DFT-r2SCAN predicts that tetragonal YSi₂ (+1.5% biaxial strain in the (001) plane, other dimensions held) has a lowest optical phonon at the zone centre (negative if imaginary) of 102.5 cm⁻¹.